W2Mo2S7Te in P3m1 was studied in PBE+D3(BJ), where its length of lattice vector a equals 3.192 Å and its c-axis length equals 24.58 Å.
Within PBEsol, Cl substituting for Te (site 4 of 4) in a sheet of Ga3Te2Se (1 in 12) is found to have a length of lattice vector a of 3.988 Å, a unit-cell edge length b of 23.00 Å, an out-of-plane distance between the outermost atoms of 5.521 Å, an average bond length at the dopant site (3 nearest neighbors) of 2.545 Å and a change in the in-plane area per atom of 0.560 %.
A thin (110)-oriented layer of BP (about 10 Å thick) was studied in PBE, where its length of lattice vector a equals 3.215 Å, its unit-cell edge length b equals 4.547 Å, its avg. NN distance r_NN equals 1.933 Å and its out-of-plane distance between the outermost atoms equals 8.305 Å.
The Cd_Ga defect in GaBP₂ in No. 115 (25% Cd) was studied in PBE, where its length of lattice vector a equals 3.478 Å, its c-axis length equals 5.380 Å, its average bond length at the dopant site (4 nearest neighbors) equals 2.420 Å and its relative change in volume per atom equals 2.281 %.